Calculated properties

Formula & Space group & Theory & Colour CIELAB (L*) & Colour CIELAB (a*) & Colour CIELAB (b*) & Colour CIELAB (C*) \\
\hline
LaMn2Ir3 & P6/mmm & r2SCAN meta-GGA & 82 & 0.00 & 6 & 6 \\
Mg3Pd3In2 & Immm & r2SCAN meta-GGA & 88 & 0.00 & 3 & 3 \\
HfZrPtCu & Amm2 & r2SCAN meta-GGA & 78 & 0.00 & 10 & 10 \\
SrIrPtGe2 & P4/nmm & r2SCAN meta-GGA & 80 & -6 & 12 & 14 \\
Hf3Mo3AsP2 & P-62m & r2SCAN meta-GGA & 78 & -3 & 5 & 6 \\
ZrPd2Cd & Fm-3m & r2SCAN meta-GGA & 68 & -3 & -1 & 3 \\
CaPd4P2 & P4_2/mnm & r2SCAN meta-GGA & 79 & 1 & 7 & 7 \\
Sc4Se3S2 & C2/m & r2SCAN meta-GGA & 44 & 0.00 & -20 & 20 \\
TiPdB & Cmcm & r2SCAN meta-GGA & 78 & -1 & 2 & 2 \\
Y2Cu7 & R-3m & r2SCAN meta-GGA & 82 & 3 & 9 & 9 \\
fluorite-type scandium(II) hydride & Fm-3m & r2SCAN meta-GGA & 66 & -2 & -2 & 2 \\
Sc6Au2CO & Fm-3m & r2SCAN meta-GGA & 72 & 1 & 2 & 2 \\
TiCu2P2 & P-3m1 & r2SCAN meta-GGA & 78 & 0.00 & -1 & 1 \\
Ba3Au4Ge2 & C2/m & r2SCAN meta-GGA & 79 & -5 & 17 & 17 \\
Ca2Ni4GaSi3 & P-4m2 & r2SCAN meta-GGA & 80 & -4 & 7 & 8 \\
YScSe2 & R-3m & r2SCAN meta-GGA & 75 & 2 & 48 & 49 \\
Ag3Au3Al2 & P-62m & r2SCAN meta-GGA & 85 & 0.00 & -2 & 2 \\
Zr3CSe3 & P21/m & r2SCAN meta-GGA & 67 & 3 & 5 & 6 \\
Y2TiPt3Ga4 & P-4m2 & r2SCAN meta-GGA & 79 & -1 & 10 & 10 \\
Pd2ZrSi & Cmcm & r2SCAN meta-GGA & 78 & -2 & 2 & 3 \\
ZnAl4 & R-3m & r2SCAN meta-GGA & 95 & -1 & -1 & 1 \\
Ca3Cu2Ge4 & C2/m & r2SCAN meta-GGA & 70 & 2 & -8 & 9 \\
Y2Rh3PdIn2 & P3m1 & r2SCAN meta-GGA & 80 & -1 & 4 & 4 \\
TiNbSi2As2 & P4mm & r2SCAN meta-GGA & 76 & 0.00 & -3 & 3 \\
Sc5PdAl4 & P4/mmm & r2SCAN meta-GGA & 81 & 0.00 & 4 & 4 \\
YPdAuZn & R3m & r2SCAN meta-GGA & 83 & 1 & 18 & 18 \\
Ba4Rh2Ag5 & P2/m & r2SCAN meta-GGA & 75 & -1 & 3 & 3 \\
Sr2PdAuAs2 & P-6m2 & r2SCAN meta-GGA & 68 & -7 & -3 & 8 \\
Mg4In3 & P6_3/m & r2SCAN meta-GGA & 96 & 0.00 & 0.00 & 0.00 \\
Ca2Bi4Sb & I4/mmm & r²SCAN+rVV10 & 89 & -1 & 14 & 14 \\
Ba2Pd5Cu5 & Pmmm & r2SCAN meta-GGA & 76 & 0.00 & 1 & 1 \\
CeCo2Ge2 & I4/mmm & r2SCAN meta-GGA & 71 & 4 & 6 & 7 \\